Computed values

Rh (space group No. 225), foreign Ni atom on the (111) crystal face, unreconstructed vicinal (332) surface, close-packed B-type steps (triangular microfacet), terrace width 12.3 Å, Ni adatom in an fcc hollow site on the terrace, one per 8.0 Å of step length by GGA-PBEsol → magnetic moment of Ni 0.1 μB